DFT results

crystal; symmetry; theory; result; experiment
silver metaantimonate (AgSbO3); Pnn2; r²SCAN; "density 6.74 g/cm³; energy relative to competing phases 49 meV/atom"; -
Sr7Mg2Sb2Te6; P-3m1; r²SCAN+rVV10; "density 4.62 g/cm³; energy relative to competing phases 48 meV/atom; crystal binding energy relative to isolated atoms 3.89 eV/atom"; -
Cu24AsSe11; P1; r²SCAN; "density 6.83 g/cm³; energy relative to competing phases 37 meV/atom; crystal binding energy relative to isolated atoms 3.56 eV/atom; electronic density of states at the Fermi level N(E_F) 0.16 per eV per atom"; -
lanthanum copper oxyselenide (LaCuOSe); P4/nmm; r²SCAN; "density 6.81 g/cm³; energy relative to competing phases -41 meV/atom; crystal binding energy relative to isolated atoms 5.52 eV/atom"; -
La3CdAlS7; P6_3; r²SCAN+rVV10; "density 4.67 g/cm³; energy relative to competing phases 3 meV/atom; crystal binding energy relative to isolated atoms 5.28 eV/atom"; -
Sr2BeSi; P63/mmc; r²SCAN+rVV10; "density 2.98 g/cm³; energy relative to competing phases 95 meV/atom; crystal binding energy relative to isolated atoms 3.42 eV/atom; electronic density of states at the Fermi level N(E_F) 0.32 per eV per atom"; -
Hf4TiN5; I4/m; r²SCAN; "density 12.27 g/cm³; energy relative to competing phases 37 meV/atom; crystal binding energy relative to isolated atoms 7.29 eV/atom; electronic density of states at the Fermi level N(E_F) 0.30 per eV per atom"; -
RaSc2Os; R-3m; r²SCAN; "density 6.86 g/cm³; energy relative to competing phases 425 meV/atom; crystal binding energy relative to isolated atoms 4.31 eV/atom"; -
AlGeAsO6; Pmn2_1; r²SCAN; "density 5.44 g/cm³; energy relative to competing phases 32 meV/atom; crystal binding energy relative to isolated atoms 5.07 eV/atom"; -
WSi2N4; P6_3/mmc; r²SCAN; "density 6.69 g/cm³; energy relative to competing phases 26 meV/atom; crystal binding energy relative to isolated atoms 6.29 eV/atom"; -
Ba4Ga3TcO12; Im-3m; r²SCAN; "density 6.79 g/cm³; energy relative to competing phases 71 meV/atom; crystal binding energy relative to isolated atoms 5.23 eV/atom"; -
Co4GeSi7; P-43m; r²SCAN; "density 5.48 g/cm³; energy relative to competing phases 46 meV/atom; crystal binding energy relative to isolated atoms 4.96 eV/atom; electronic density of states at the Fermi level N(E_F) 0.31 per eV per atom"; -
CrWO6; P2_1/c; r²SCAN+rVV10; "density 5.21 g/cm³; energy relative to competing phases 57 meV/atom; crystal binding energy relative to isolated atoms 5.61 eV/atom"; -
Hg4Ti8N7; P-3m1; r²SCAN; "density 8.91 g/cm³; energy relative to competing phases 51 meV/atom; crystal binding energy relative to isolated atoms 5.27 eV/atom; electronic density of states at the Fermi level N(E_F) 0.46 per eV per atom"; -
KZr3P2S2; R-3m; r²SCAN; "density 4.42 g/cm³; crystal binding energy relative to isolated atoms 5.48 eV/atom; electronic density of states at the Fermi level N(E_F) 0.412 per eV per atom"; -
MgPt2Al; Fm-3m; r²SCAN; "density 12.37 g/cm³; energy relative to competing phases 54 meV/atom; crystal binding energy relative to isolated atoms 5.14 eV/atom; electronic density of states at the Fermi level N(E_F) 0.37 per eV per atom"; -
bismuth cobaltate (BiCoO3); R3c; r²SCAN; "density 9.40 g/cm³; crystal binding energy relative to isolated atoms 4.32 eV/atom"; -
Hf6N; P-31m; r²SCAN; "density 13.10 g/cm³; crystal binding energy relative to isolated atoms 6.74 eV/atom; electronic density of states at the Fermi level N(E_F) 0.658 per eV per atom"; -
Ni(BF4)F; P4/n; r²SCAN+U+rVV10; "density 3.69 g/cm³; energy relative to competing phases -16 meV/atom"; -
ZnMn12Al7Si11O44(AsO4); P1; r²SCAN+U; density 4.30 g/cm³; -
AgTaMoS4; Cmcm; r²SCAN; "density 6.26 g/cm³; energy relative to competing phases 8 meV/atom; crystal binding energy relative to isolated atoms 4.97 eV/atom"; -
SeO2; P41212; r²SCAN+rVV10; "density 4.41 g/cm³; energy relative to competing phases 53 meV/atom; crystal binding energy relative to isolated atoms 3.50 eV/atom"; SeO2 (downeyite, P42/mbc): density = 4.161 g/cm³ (X-ray)
BaSnTeSe; P4/nmm; optB86b-vdW; "density 5.61 g/cm³; energy relative to competing phases 38 meV/atom"; -
RaHfSe3; Pnma; r²SCAN; "density 7.39 g/cm³; crystal binding energy relative to isolated atoms 4.96 eV/atom"; -
Ca4H5(NH)(NH2); Cm; r²SCAN; "density 1.93 g/cm³; energy relative to competing phases 53 meV/atom; crystal binding energy relative to isolated atoms 3.29 eV/atom"; -
Hg2CdBe3Te6; I-42d; r²SCAN+rVV10; "density 6.52 g/cm³; energy relative to competing phases 15 meV/atom; crystal binding energy relative to isolated atoms 2.81 eV/atom"; -
pyrochlore-type scandium pyrosilicate; -; r²SCAN; "density 4.28 g/cm³; energy relative to competing phases 68 meV/atom; crystal binding energy relative to isolated atoms 6.76 eV/atom"; density = 4.28 g/cm³ (pyrochlore)
V5O6; P3112; r²SCAN; "density 5.25 g/cm³; crystal binding energy relative to isolated atoms 6.13 eV/atom"; -
Rh5Cu3Be8; Pm-3m; r²SCAN; "density 7.91 g/cm³; energy relative to competing phases 18 meV/atom; crystal binding energy relative to isolated atoms 4.86 eV/atom; electronic density of states at the Fermi level N(E_F) 0.20 per eV per atom"; -
KTlHg2S4; I222; r²SCAN+rVV10; "density 5.91 g/cm³; energy relative to competing phases 10 meV/atom; crystal binding energy relative to isolated atoms 2.64 eV/atom"; -
PbScAlS4; P21; r²SCAN; "density 4.19 g/cm³; energy relative to competing phases 96 meV/atom; crystal binding energy relative to isolated atoms 4.53 eV/atom"; -
Cs9Ag3Sb2I6; R-3m; r²SCAN+rVV10; "density 4.85 g/cm³; energy relative to competing phases 16 meV/atom; crystal binding energy relative to isolated atoms 2.76 eV/atom"; -